β-distrontium silicate was studied in r2SCAN meta-GGA, where its magnetic moment equals 0.00 μ_B/atom.
Ag2CdGeTe4 (I-42m, #121) was studied in r2SCAN+rVV10, where its calculated minimum vertical gap between the valence and conduction bands equals 0.10 eV.